{"formula": "ordered AlAs₀.₈Sb₀.₂", "sg": "I4̄m2, no. 119", "case": "-0.5% uniaxial strain along [001]", "xc": "r²SCAN", "strain energy [meV per atom]": 0.141, "tension-positive uniaxial stress [GPa]": -0.371}
{"formula": "AsGa₄In₃P₆", "sg": "R3m, no. 160", "case": "-3% biaxial strain in the (0001) plane", "xc": "r²SCAN", "average volume per atom [A^3/atom]": 21.9}
{"formula": "I₂SSr₂", "sg": "P3̄m1, no. 164", "xc": "rVV10", "E_f [eV atom⁻¹]": -2.15}
{"formula": "scheelite-type CaF₄Zn", "xc": "AK13", "calculated electronic band gap [eV]": 7.54}